{"compound": "the gas-phase protolysis SiH4 + HCl → SiH3Cl + H2", "method": "ωB97X-D3(BJ)", "singlet TS entropy relative to isolated reactants (T = 298 K, p = 1 bar) [J/(mol K)]": -113.7, "vibrational zero-point component of Δ‡H on the singlet PES referenced to the separated reactants [kJ/mol]": 5.3}
{"compound": "reaction CuCl* + Al* → AlCl* + Cu* on Al-terminated θ-CuAl2(001) precovered with 15.7 Al per nm²", "system": "in-plane cell area 1.46 nm²", "method": "RPBE//rev-vdW-DF2", "remark": "the surface itself rearranges; an adsorbed state may be short-lived; the barrier may be too low, as DFT didn't follow the whole path; only an estimate, as no saddle converged", "ETS − E(separately adsorbed products) [eV]": 0.87}
{"compound": "rhombohedral ZnInGaO4", "space_group": "R3m", "system": "Fe replacing Zn, ordered structure, charge state +1, 5 unpaired electrons, free-carrier scattering neglected, defect concentration 1 × 10²⁰ cm⁻³", "method": "PBEsol (partly with r2SCAN force constants) + T-matrix and Boltzmann transport", "remark": "the same calculation in r2SCAN missed its lab check on dopants that give free carriers; the defect's scattering is probably a little low; leaves out scattering by the defect's spin or reorientation; the real, disordered material conducts heat much less well", "mean phonon relaxation rate due to defect scattering at 0.5 THz [ns⁻¹]": 0.0034, "mean phonon relaxation rate due to defect scattering at 1 THz [ns⁻¹]": 0.050, "mean phonon relaxation rate due to defect scattering at 1.5 THz [ns⁻¹]": 0.31, "mean phonon relaxation rate due to defect scattering at 2 THz [ns⁻¹]": 1.7, "mean phonon relaxation rate due to defect scattering at 3 THz [ns⁻¹]": 13, "mean phonon relaxation rate due to defect scattering at 4 THz [ns⁻¹]": 18}
{"compound": "atomic boron adsorbed on Al-terminated Al3Ti(110)", "method": "r2SCAN+rVV10//rev-vdW-DF2", "remark": "the same calculation in rev-vdW-DF2 missed its lab check; the surface itself rearranges", "formation energy (reference species: BH3(g), H2(g)) [eV]": 0.37}
{"compound": "Br atom elimination from PtBr(CO)2 upon gas-phase electron capture to leave the Pt(CO)2⁻ anion", "method": "PBE0-D3(BJ)//ωB97X-D3(BJ)", "remark": "not checked against measurements", "thermochemical reaction threshold ΔE(0 K) [eV]": 0.67}
{"compound": "gaseous Ru(CO)4(NH3)⁺", "system": "doublet, cation of: amminetetracarbonylruthenium", "method": "ωB97X-D3(BJ)", "maximum net Hirshfeld spin population (α − β) on one metal-bound CO": 0.09, "NH3 Hirshfeld spin population": 0.03}
{"compound": "organosilicate glass (SiCOH) with two methyl groups to three Si (modelled as Si27C18O45H54)", "system": "one H2 molecule", "method": "PBE0-D3(BJ) on r2SCAN+rVV10 geometries", "remark": "not checked against measurements; the glass is a bond-switching model; in some cells the top is approximate, as no saddle converged", "energy barrier for permeation from the gas phase to the highest saddle point on the most favourable path through the glass, median across 5 simulation cells [eV]": 0.03, "median diffusion activation energy ED (5 cells, maximum along the most favourable pathway through the glass, measured from the most stable site) [eV]": 0.17}
{"compound": "reaction of HF with Ge(OH)3–OGeH3 (model compound for GeO2) that cleaves the Ge–O linkage in aqueous solution", "system": "3 extra explicit H2O, [etchant] = 1 M, associative pathway", "method": "ωB97M-V/C-PCM//B3LYP-D4", "remark": "this method missed its lab check", "free energy of activation ΔG_act (25 °C, max. rise from reactants or any prior minimum) [kJ/mol]": 49.4, "log₁₀(k_TST/s⁻¹) per bond (25 °C, [etchant] = 1 M)": 4.1}
{"compound": "amorphous Ga-Zn mixed oxide with a molar Ga-to-Zn ratio of 1:5", "system": "Zn atom (bonded to 4 O at 1.94 to 2.08 Å), pristine structure from quench run 2", "method": "r2SCAN with semicore states", "remark": "such values missed their lab check; a learned potential made the glass", "C_Q(⁶⁷Zn) [MHz]": 22.8}
{"compound": "clean W(110)", "system": "reaction AlMe2(OiPr) → AlC4H10O* + CH3* (AlMe2(OiPr) = isopropoxodimethylaluminium) at a full inhibitor layer of bis(dimethylamino)dimethylsilane (bound by SiMe2(NMe2)2 → SiC4H12N* + C2H6N*; 1.3 per nm²), less one molecule per cell,, A = 1.48 nm² per cell", "method": "r2SCAN+rVV10", "d(Al–C) of the reacting pair at the TS [Å]": 2.42, "d(Al–W) of the reacting pair at the TS [Å]": 2.71, "d(C–W) of the reacting pair at the TS [Å]": 2.32}
{"compound": "dissociation of gaseous Se(SH)2⁻ into Se(SH) and SH⁻", "method": "ωB97M-V//ωB97X-D3(BJ)", "remark": "not checked against measurements", "E_diss at 0 K [eV]": 0.98}
{"compound": "wurtzite GaN", "system": "Cu replacing Ga, charge 0, spin 1, about Cs symmetry, nucleus: Cu with 4 N at 1.96 to 1.99 Å, part of the defect and with the most spin", "method": "PBEsol on HSE06 geometries", "remark": "transition-metal guests' couplings missed their lab check; much of the isotropic part may be the PAW potential's error; the orbital term is left out, and may be large", "A_iso(⁶³Cu) [MHz]": -114}
{"compound": "clean TiN(100) surface after uptake of 16.8 H atoms/nm²", "system": "surface area of 0.71 nm² per cell", "method": "r2SCAN+rVV10", "remark": "a rebuilt layer, which a real surface needn't reach", "average Bader charge before modification on lifted surface N bonded to 3 added H [e]": -1.78, "post-modification mean Bader charge, lifted surface N bonded to 3 added H [e]": -1.19, "mean bond length before surface treatment for the retained back bonds to titanium of a lifted surface nitrogen atom binding 3 added H [Å]": 2.120, "final mean length of the N–Ti back bonds that survive modification, for surface N lifted and bonded to 3 added H [Å]": 2.202}
{"compound": "SiH3(NMe2) adsorbed on bare β-Si3N4(0001)", "system": "coverage 0.67 per nm², reacted: split into SiC2H8N (on N and Si) and H (on Si), 1 Si-H bond opened", "method": "ωB97M-V//r2SCAN+rVV10", "remark": "not checked against measurements; the surface is metastable, as it has a lower form; other products may be lower", "reactive adsorption energy from the gas (negative if exothermic) [eV]": -5.82}
{"compound": "the reaction B2* → 2 B* on Si-terminated C54-TiSi2(111)", "method": "harmonic transition-state theory on r2SCAN+rVV10//rev-vdW-DF2", "remark": "the same calculation in rev-vdW-DF2 missed its lab check on barriers; the saddle has no imaginary mode on a rigid slab; the surface itself rearranges; the barrier may be too low, as DFT didn't follow the whole path", "log10 of the forward rate coefficient in s⁻¹ at 200 °C": -4.5, "log10 of the forward rate coefficient in s⁻¹ at 300 °C": -1.5, "log10 of the forward rate coefficient in s⁻¹ at 400 °C": 0.7}
{"compound": "alpha-Al2O3", "space_group": "R-3c", "system": "Zr in an interstitial position, at the lowest point of the migration energy curve", "method": "GGA-PBEsol", "remark": "a rival form or path lies close; not checked against measurements", "relaxation volume in charge state +2 with the Fermi level at the valence band maximum [Å3]": 28.1, "ΔV_rel (q = +2, EF = EC) [Å3]": 44.5}
{"compound": "parallel bilayer of SnSe2 on HfSe2 midway between AbC AbC and AbC BcA stacking", "system": "registry given bottom first, anions in caps, strained to a shared lattice constant a", "method": "r2SCAN+rVV10", "remark": "not checked against measurements", "total energy referenced to the AbC AbC stacking order [meV per unit cell]": 21.23, "vertical distance between the nearest atomic planes of adjacent layers [Å]": 3.279, "Δφ (electrostatic potential in vacuum, above minus below) [mV]": -20.7}
{"compound": "gas-phase reaction Sc(dmap)3 → Sc(dmap)2 + dmap", "system": "dmap: 1-dimethylamino-2-propoxo", "method": "ωB97M(2)//PBE0-D3(BJ)", "remark": "not checked against measurements; the functionals disagree widely", "reaction enthalpy for bond cleavage at 298 K [kJ/mol]": 526.0}
{"compound": "dimerized Si(100)-(2×1) surface saturated with one H atom per dimer atom", "system": "full inhibitor layer of ethanol (bound by EtOH → C2H5O* + H*, opening a bond of the surface), A = 1.18 nm², θ = 3.4 molecules nm⁻²", "method": "r2SCAN+rVV10", "remark": "this layer may not form", "HOMO level of the slab relative to vacuum [eV]": -4.52, "conduction band minimum of the slab relative to vacuum [eV]": -2.81}
{"compound": "a-In2O3", "system": "O atom (bonded to 4 In; 2.78 Å from the defect) (the higher in coupling of 2 such) at interstitial H (charge -1; as H on metal; nearest metals In at 1.8 Å, In at 2.3 Å, In at 2.5 Å, In at 2.5 Å and In at 3.2 Å)", "method": "r²SCAN", "remark": "such values missed their lab check; a learned potential made the glass; usually not the lowest form at this charge", "¹⁷O C_Q [MHz]": 4.14, "electric-field-gradient (EFG) asymmetry η": 0.27}
{"compound": "cubic InAs", "space_group": "F-43m", "system": "P replacing In, net charge +2 per defect, number density 1 x 10^20/cm^3, scattering by free charge carriers excluded", "method": "r2SCAN + T-matrix and Boltzmann transport", "remark": "this method missed its lab check on dopants that give free carriers; the defect's scattering is probably a little low; the host's gap nearly or wholly closes in this functional", "mode-averaged phonon-defect scattering rate at 0.5 THz with only the interatomic force constants (IFCs) perturbed [ns⁻¹]": 0.016, "mode-averaged phonon-defect scattering rate at 1 THz with only the interatomic force constants (IFCs) perturbed [ns⁻¹]": 1.1, "mode-averaged phonon-defect scattering rate at 1.5 THz with only the interatomic force constants (IFCs) perturbed [ns⁻¹]": 44, "mode-averaged phonon-defect scattering rate at 2 THz with only the interatomic force constants (IFCs) perturbed [ns⁻¹]": 73}
{"compound": "gas-phase dissociative ionization e⁻ + TiMeF3 → TiF3⁺ + CH3 + 2 e⁻", "method": "r2SCAN-D4//ωB97X-D3(BJ)", "remark": "not checked against measurements", "thermochemical reaction threshold ΔE(0 K) [eV]": 11.58}
{"compound": "the gas-phase dissociative electron attachment e⁻ + Al(iPr) → Al + iPr⁻", "method": "PBE0-D3(BJ)//ωB97X-D3(BJ)", "remark": "not checked against measurements", "thermochemical reaction threshold ΔE(0 K) [eV]": 2.82}
{"compound": "clean Si-terminated Ge(001)-(2×1)", "system": "reaction PH3(g) → PH2* + H* (dissociative adsorption) at the two atoms of one dimer (bare Si and bare Si), A = 2.56 nm² per surface cell", "method": "transition-state theory on HSE06-D3(BJ)//r2SCAN+rVV10", "remark": "r2SCAN+rVV10 missed its lab check on barriers", "log10 k (s⁻¹) for barrier crossing from the adsorbed state, 300 °C": 6.8, "log10 k (s⁻¹) for barrier crossing from the adsorbed state, 400 °C": 7.7, "log10 k (s⁻¹) for barrier crossing from the adsorbed state, 500 °C": 8.3}
{"compound": "one Cr atom on defect-free freestanding single-layer 1T-PtS2", "method": "r2SCAN+rVV10", "remark": "not checked against measurements; assumes that the spin changes freely", "through-sheet diffusion barrier from the deepest site [eV]": 2.41}
{"compound": "CaCu5-type SrCu5", "system": "J ∥ [0001] on (10-10), single crystal, Fuchs-Sondheimer-type diffuse surfaces with p = 0", "method": "r2SCAN + a Boltzmann size-effect model", "remark": "not checked against measurements; its bulk resistivity comes from a calculation that missed its lab check", "electrical resistivity as a 5 nm thin film at 295 K [μΩ cm]": 11.6, "electrical resistivity as a 10 nm thin film at 295 K [μΩ cm]": 9.27, "electrical resistivity as a 20 nm thin film at 295 K [μΩ cm]": 8.04}
{"compound": "clean Cu(111)", "system": "surface Cu atom (bonded to H and 9 Cu, and to Si of the adsorbate; level with the adsorbate-free surface's top heavy atom; one of 3 alike) beside intact adsorbed Si3H8, adsorption density 1.14 nm⁻²", "method": "r2SCAN+rVV10", "remark": "partly dissociated, with a bond stretched by over 18%", "length of the Cu–H bond [Å]": 1.67, "lower end of the Cu–Cu bond-length range [Å]": 2.46, "longest Cu–Cu bond length [Å]": 2.57, "substrate–adsorbate bond distance d(Cu–Si) [Å]": 2.35}
{"compound": "HfO2/SiO2/(001) Si heterostructure", "system": "O atom (bonded to 1 Si at 1.71 Å and 3 Hf at 2.27 to 2.33 Å; 2.0 Å into the amorphous HfO2 from the SiO2/HfO2 interface nearest the channel's upper face) in a stack", "method": "HSE", "remark": "one small model of the interface", "q_IAO(O) in the ground state [e]": -0.85}
{"compound": "zinc-blende InP", "space_group": "F-43m", "system": "Nb on In's site", "method": "HSE", "nearest-neighbour distance dNN of Nb (neighbour: P), charge +2 [Å]": 2.39, "off-center distance of the Nb dopant, charge state +2 [Å]": 0.07, "nearest-neighbour distance dNN of Nb (neighbour: P), charge 0 [Å]": 2.47, "off-center distance of the Nb dopant, charge state 0 [Å]": 0.05}
{"compound": "Zr-substituted wurtzite GaN (cation-site fraction 12.5%) with compensating cation vacancies (cation-site fraction 4.17%)", "system": "zero stress, single Ga40Zr6N48 SQS, homogeneous polarization switching via the nonpolar h-BN-like phase", "method": "DFT-LDA", "remark": "the same calculation in r2SCAN+rVV10 missed its lab check; real films switch at far lower fields", "theoretical intrinsic coercivity from the steepest slope of the polarization-reversal path, forward [MV/cm]": 27.5, "intrinsic coercive field from max. dE/dP along the path, backward switching [MV/cm]": 27.1}
{"compound": "Ti", "space_group": "P63/mmc", "system": "randomly placed interstitial O atoms, 12.0 per 100 lattice sites, atoms at rest, averaged over directions", "method": "r2SCAN + Kubo-Greenwood on PBEsol geometries", "remark": "not checked against measurements", "residual electrical resistivity [μΩ cm]": 104, "residual resistivity per unit defect concentration [μΩ cm per % of sites]": 8.7}
{"compound": "hexagonal WAl5(10-11) surface", "space_group": "P6322", "system": "outer planes as cut: Al/Al/Al/Al at depths of 0.0/0.3/0.6/1.0 Å, number 2 by rising energy of 3 such terminations, which differ deeper down", "method": "RPBE//rev-vdW-DF2", "remark": "not checked against measurements", "work function Φ [eV]": 4.11}